Formula & Symmetry & Case & Theory & Remark & Result \\
\hline
Sn3PtS6Se2 & P3m1 & neutral Pt on the S site (site 2 of 6), 36-atom cell, from the pure elements & PET-OMat-S (machine-learned potential) & doubtful: it includes the strain energy of another functional's geometry & E_form 1.11 eV \\
1:2 ordered perovskite Ba3CaTa2O9 & - & - & r²SCANh & - & computed largest gap near E_F 4.707 eV; computed occupied-unoccupied gap 4.707 eV \\
Pb4CdS3Se2 & I4mm & - & r2SCAN & - & electron effective mass 0.21 m0 \\
BeCd3S4 & P-43m & substitutional Te impurity at the S site, 1 in 16 & r²SCAN+D3(BJ)-ATM & - & computed largest gap near E_F 1.839 eV; computed occupied-unoccupied gap 1.839 eV \\
GeAl2O4 & Ama2 & neutral O interstitial, 42-atom cell, from the pure elements & LDA & doubtful: it includes the strain energy of another functional's geometry & E_form -1.52 eV \\
Pb7Se4Te3 & Cm & neutral Te interstitial, 42-atom cell & HSE06 & - & computed largest gap near E_F 0.760 eV; computed occupied-unoccupied gap 0.760 eV \\
CaHgI2 & R-3m & - & PBEsol & doubtful: it relaxed to a cell whose proportions differ from the given one's by over 8% & electron effective mass 0.85 m0 \\
Ta2NbW4 & Cm & neutral W-site vacancy (site 3 of 4), 28-atom cell, from the pure elements & LDA & doubtful: it includes the strain energy of another functional's geometry & E_form 4.36 eV \\
LuNbO4 & C2/m & (110) surface, 11.3 Å film & HSE06 & - & VBM depth below vacuum 7.60 eV \\
PtAgBi2O6 & R3 & - & r2SCAN & doubtful: the average over energy may be far from the value at the Fermi level itself, and can even change the other way & electronic density of states near the Fermi level (within about 0.4 eV) 0.302 states/eV per atom \\
ordered Mg0.5Hg0.5Se & I-42d & substitutional Ag impurity at the Mg site, 1 in 10 & PBEsol & - & ΔE_sub 3.02 eV \\
Ba2PN3 & P-1 & substitutional Sr impurity at the Ba site (11-fold site), 1 in 12 & PET-OMAD-S (machine-learned potential) & - & ΔE_sub -0.28 eV \\
AgAl7 & R-3m & (11-20) surface, 7.2 Å film & SOGGA & - & E_vac − E_F 4.04 eV \\
Ti5Si4 & P4_12_12 & substitutional Zr impurity at the Ti site (14-fold site), 1 in 20 & PET-MAD-S 1.6 (machine-learned potential) & - & ΔE_sub 0.57 eV \\
Hf2TiMoN2 & Amm2 & - & TM & doubtful: it includes the strain energy of another functional's geometry & E_form -1.13 eV per atom \\
InAl9Sb10 & P1 & neutral Al vacancy (site 3 of 9), 40-atom cell & r2SCAN & - & mean outward relaxation of the nearest neighbours around the defect -0.163 Å; largest atomic shift in the host crystal 0.273 Å \\
Sc3Cu2AgSe6 & P-31m & - & r²SCANh & doubtful: it includes the strain energy of another functional's geometry & ΔE_mix vs. P-3m1 ScCuSe2 and P-3m1 ScAgSe2 17.92 meV per atom \\
TiRh2 & Pnma & (010) surface, 8.2 Å film & r2SCAN & - & electronic density of states near the Fermi level (within about 0.2 eV) 0.736 states/eV per atom \\
Nb5Pd2 & I4/mmm & (100) surface, 4.9 Å film & r2SCAN & - & electronic density of states near the Fermi level (within about 0.2 eV) 0.829 states/eV per atom \\
Sr2Pd4Zn5 & Fmmm & substitutional Cd impurity at the Zn site (site 3 of 3), 1 in 15 & HSE06 & - & electronic density of states near the Fermi level (within about 0.4 eV) 0.298 states/eV per atom \\
LiRuPb2O6 & P2_1/c & - & HSE06 & - & electronic density of states near the Fermi level (within about 0.4 eV) 0.114 states/eV per atom; spin polarization near E_F -41.12 %; largest atomic spin magnetic moment 1.469 μB \\
TiMo6 & Fmmm & (100) surface, 4.7 Å film & r2SCAN & - & electronic density of states near the Fermi level (within about 0.2 eV) 0.914 states/eV per atom \\
Pt3Se4Te2 & - & substitutional vanadium impurity at the Pt site (next to 3 Se and 3 Te) in a sheet, 1 in 9 & HISS & doubtful & VBM depth below vacuum 5.38 eV \\
Ca3MgO4 & Pmmm & substitutional As impurity at the O site (site 2 of 3), 1 in 16 & TM & - & net magnetic moment of the simulation cell (spin only) 1 μB; largest atomic spin magnetic moment 0.353 μB \\
Zr2PdNiCu2In2 & P-4m2 & - & HISS & - & electronic density of states near the Fermi level (within about 0.4 eV) 0.282 states/eV per atom \\
YTaN2 & R-3m & (10-10) surface, 3.7 Å film & r2SCAN & - & E_vac − E_F 3.47 eV \\
MnCo4Ni4 & I4/mmm & (100) surface, 7.4 Å film & HSE12 & - & computed VBM–CBM gap 0.00 eV \\
Ta2Ru3 & I4/mmm & (110) surface, 8.9 Å film & PBEsol & - & E_vac − E_F 4.61 eV \\
hexagonal YInO3 & P6_3cm & substitutional Tl impurity at the In site, 1 in 6 & r²SCAN+rVV10 & - & ΔE_sub 2.65 eV \\
MgVO2 & I4_1/amd & substitutional Zr impurity at the vanadium site, 1 in 8 & r2SCAN & - & unit cell dimension a 6.054 Å; c 8.515 Å; mean dopant-site bond length (CN = 6) 2.252 Å; relative change in volume per atom 1.568 % \\
BaPt2As & I-42d & (110) surface, 7.3 Å film & rev-vdW-DF2 & doubtful: it includes the strain energy of another functional's geometry & γ_surf 0.91 J/m^2 \\
Mg2Au4AgZn & P4/mmm & neutral Ag-on-Au antisite, 32-atom cell & HSE12s & - & electronic density of states near the Fermi level (within about 0.4 eV) 0.239 states/eV per atom \\